DFT results

crystal; space group; case; method; remark; net moment [μB per atom]
MnPdAs; P-62m; -; RPBE; -; 1.29
MnNiAl; P63/mmc; +2% uniaxial strain along [1-100], other dimensions held; revPBE; -; 1.10
monoclinic CoFe₇; P2/m; -3% uniaxial strain along [010]; PBEsol; -; 2.18
CrTaO4; Cmmm; -3% biaxial strain in the (001) plane; PBE; -; 0.50
CrGeTe₃; -; sheet; LDA; -; 0.60
hexagonal FeNbSe₄; P6̄m2; -; LDA; -; 0.25
Ti2CoCu; P4/mmm; +6.75% shear strain between [100] and [001]; BLYP; doubtful; 0.00
cubic HgMn₅O₈; F4̄3m; -; PBE+U; -; 1.50
monoclinic O₆RuSr₂Zr; C2/m; -; PBE; -; 0.20
tetragonal AlLa₂O₆Ru; P4/mmm; at 5 GPa; PBEsol; -; 0.06
Ti2Nb3CrN6; P3m1; +1% uniaxial strain along [11-20]; PBEsol; -; 0.18
cubic Al₂Gd₃P₆Sb₃; I4̄3m; -; PBE+U; -; 1.62
LiNi6O6F; I4/mmm; -; PBE+U; -; 0.00
monoclinic Cl₂Mn; C2/m; -; revPBE; -; 0.00
trigonal Hf₃Te₁₀V₂; P3̄m1; -; LDA; -; 0.15
hexagonal S₈VW₃; P6̄m2; -2.25% biaxial strain in the (0001) plane; PBE+D3(BJ); -; 0.06